Computed values

[DFT-r2SCAN] amorphous InGaZnO4 of low density (5.24 g/cm³), In atom (neighbours O at 2.05, 2.17, 2.18, 2.20, 2.32 and 2.60 Å; nearest metal Zn at 3.13 Å; 4.5 Å from the defect) at an O vacancy (charge +1; the missing O was bonded to 2 Ga and 1 Zn; nearest metals Ga at 1.8 Å, Ga at 1.8 Å, Zn at 2.2 Å, Ga at 3.2 Å and In at 3.4 Å) (remark: not checked against measurements; a learned potential made the glass; this method's Ga and In couplings were 30 to 70% too small in two measured radicals; the isotropic part lacks core polarization; this form is never the stable one in HSE06): a_iso(¹¹⁵In) = 97.0 MHz, ¹¹⁵In HFCC (smallest-magnitude principal component) = 94.0 MHz, ¹¹⁵In HFCC (intermediate-magnitude principal component) = 94.0 MHz, principal ¹¹⁵In hyperfine coupling constant of greatest magnitude = 101 MHz